Crystal	Symmetry	System	Method	Lowest E_f (antisite pair) [eV]
Ca3In2O6	Pmc21	elements: metals	r²SCAN	-0.22
Nb2Mn3Ir	P63/mmc	-	r²SCAN	0.47
Ag2ZnSiS4	Pmn21	-	HSE	0.47
Be2Sn2As3P	C2	-	HSE	1.01
Y3GaTe2	Immm	-	r²SCAN	0.47
PuFeAl4	Pmma	-	r²SCAN	1.80
Fe4GaAl3	I4/mmm	elements: metals	r²SCAN	-0.04
chalcopyrite MgSnP2	-	-	HSE	0.99